* oxygen vacancy (V_O) in the vicinity of the HfO2/Si(001) interface, interface 2 (bottom Si(001) face against a-HfO2), d = 5.2 Å into the HfO2, site bonded to 3 Hf atoms: TASK (remark: one site in one model; shallow levels aren't counted; the defect moves or rebonds away from this site; a nearby site is lower; a lower structure may be missing) charge state stable for all Fermi levels in the Si band gap 2 e
* oxygen vacancy (V_O) in the vicinity of the SiO2/Si(110) interface, site in the amorphous SiO2 film, 3.5 Å off interface 1, CN = 2 (Si): r²SCAN (remark: one site in one model; shallow levels aren't counted) charge state stable for all Fermi levels in the Si band gap 0.00 e
* nitrogen vacancy (V_N) in the vicinity of the Si2N2O/Si(001) interface, site with 3 bonded Si neighbours, 0.4 Å into Si from interface 2: HSE06 (remark: one site in one model; shallow levels aren't counted) charge state stable for all Fermi levels in the Si band gap 1 e
* O interstitial near the interfaces of HfO2 on SiO2 on Si(110), 0.7 Å into the amorphous SiO2 from interface 3, the second interface of SiO2 with HfO2, bonded to 1 Hf + 1 O at charge 0, bonded to 3 Hf at charge -2: HSE06 (remark: one site in one model; shallow levels aren't counted; the defect moves or rebonds away from this site; its depth differs with its charge) charge state stable for all Fermi levels in the Si band gap -2 e
* V_N + F near the Si3N4/Si(001) interface, at a depth of 0.1 Å in the Si from interface 1: TASK (remark: one site in one model; shallow levels aren't counted) charge state stable for all Fermi levels in the Si band gap 0.00 e
* two-Si-backed N dangling-bond trap near the Si4O5N2-on-Si(001) interface, d_int = 4.5 Å (in a-Si4O5N2, from interface #2): r²SCAN (remark: one site in one model; shallow levels aren't counted) charge state stable for all Fermi levels in the Si band gap -1 e
* O vacancy near the interface of Hf0.5Zr0.5O2/SiO2 on the Si(001) substrate, Si(001)/a-SiO2 interface 1, upper Si face, 0.1 Å inside the SiO2, site with 2 nearest-neighbor Si: r²SCAN (remark: one site in one model; shallow levels aren't counted) charge state stable for all Fermi levels in the Si band gap 0.00 e